AM05 run on BiZn2S (R-3m, rhombohedral) finished: E_form = -0.1 eV atom⁻¹
GFN1-xTB (tight binding) run on 4H hexagonal silver, +2% biaxial strain in the (0001) plane, other dimensions held finished: energy difference ΔE with respect to the unstrained lattice = 10.47 meV/atom, average in-plane stress (tensile positive) = 4.207 GPa
HSE12 run on cobalt digermanide (CoGe2) (I4/mcm, tetragonal) finished: average volume per atom = 13 Å3/atom
r²SCAN run on Sc6Mg2NO (Fm-3m, cubic) (remark: doubtful) finished: electron-phonon resistivity at 300 K = 28 micro-ohm cm
r²SCAN run on CrNi2 (Immm), on the lattice of MoNi2 finished: lowest ω_opt(Γ) (< 0 if imaginary) = 148.4 cm⁻¹
SOGGA run on Ba2IrH5 (I4mm) finished: average volume per atom = 16 Å3/atom
r²SCAN run on Cd2Be2S3Se (R3m) finished: E_form = -0.8 eV atom⁻¹
HSE run on pyrochlore cadmium pyrotantalate finished: theoretical E_gap = 3.6 eV; vs experiment: band gap 3.35 eV
GGA-PBEsol run on Al2GaB2N5 (Cm, monoclinic), +5.4% shear strain between [001] and [010] finished: energy difference ΔE with respect to the unstrained lattice = 14.05 meV/atom, shear stress σs = 9.539 GPa
r²SCAN run on ordered InP0.5Sb0.5 (R3m, rhombohedral) (remark: without LO-TO splitting) finished: highest Γ-point phonon frequency = 310 cm⁻¹
GGA-PBEsol run on RuCa2H6 (Fm-3m, cubic) finished: Hill-averaged Poisson ratio = 0.210, longitudinal sound speed in the polycrystalline material = 5.899 km s⁻¹, polycrystalline shear wave velocity = 3.575 km s⁻¹, elastic-constant Debye temperature TD = 545.2 K
GGA-PBEsol run on Cu3Rh2 (I4/mmm, tetragonal) finished: DOS within ~0.2 eV of EF = 1.269 states/eV per atom, spin polarization ratio near the Fermi energy = -12.65 %, maximum local spin moment = 0.312 Bohr magnetons
r²SCAN run on NiPtRuTa (Pmmm, orthorhombic) finished: electron-phonon resistivity at 300 K = 21 micro-ohm cm
r²SCAN run on PdZr (P4/nmm, tetragonal), on the lattice of TaPd finished: DOS within ~0.2 eV of EF = 0.719 states/eV per atom
DFT-LDA run on Ag2ZnGeS4 (I-42m) finished: average volume per atom = 20 Å3/atom
rMGGAC run on ordered KMg0.5Cd0.5P (P-4m2, tetragonal) finished: electron band mass = 0.23 m_e
WC run on PdRb2F3Cl (Amm2, orthorhombic), +6.75% shear strain between [001] and [010] finished: theoretical E_gap = 1.6 eV
r²SCAN run on Cs2SeN2 (R-3m, rhombohedral) (remark: without LO-TO splitting) finished: highest Γ-point phonon frequency = 2336 cm⁻¹
HSE run on Ni3Cs2Se4 (Fmmm, orthorhombic) finished: theoretical E_gap = 2.0 eV
GGA-PBEsol run on CaHAs (Pnma) finished: E_form = -0.7 eV atom⁻¹
GGA-PBEsol run on Au6Nb2Ta (R-3m, rhombohedral), at 8 GPa finished: DOS within ~0.2 eV of EF = 0.283 states/eV per atom
GGA-PBEsol run on NbWTa2P4 (P-6m2, hexagonal) finished: theoretical E_gap = 0.0 eV
r²SCAN+D3(BJ)-ATM run on MgBiAsO4 (Cm) finished: electron band mass = 0.51 m_e
HSE run on NbZrPb2O6 (R3m, rhombohedral) (remark: without LO-TO splitting) finished: highest Γ-point phonon frequency = 762 cm⁻¹
HSE run on Zn3HgCd2S6 (P3m1, trigonal) finished: electron band mass = 0.17 m_e
r²SCAN run on Ga3SbNAs3 (Amm2, orthorhombic) (remark: without LO-TO splitting) finished: highest Γ-point phonon frequency = 499 cm⁻¹
PET-MAD-S 1.6 (machine-learned potential) run on RhLiSSe (R3m, rhombohedral) finished: E_form = -0.9 eV atom⁻¹
DD-PBE0 run on wurtzite magnesium telluride, -3% uniaxial strain along [11-20], other dimensions held finished: theoretical minimum direct energy gap = 3.705 eV; vs experiment: unstrained MgTe (β, wurtzite, P63mc): band gap 3.49 eV (direct)
HSE03 run on Ti5NbCN5 (P3m1) finished: theoretical E_gap = 0.0 eV
GGA-PBEsol run on Ag6P2O6SeS (R3, rhombohedral) (remark: doubtful: the cell is unstable against strain in DFT) finished: elastic stiffness c11 = 58.77 GPa, elastic stiffness c12 = 29.21 GPa, elastic stiffness c13 = 18.47 GPa, elastic stiffness c33 = 46.73 GPa, elastic stiffness c44 = -1.20 GPa
r²SCAN+SOC run on Ti2GeN (P63/mmc, hexagonal) finished: average volume per atom = 13 Å3/atom
HSE run on BaRu2C2 (I4/mmm) finished: lowest ω_opt(Γ) (< 0 if imaginary) = 70.32 cm⁻¹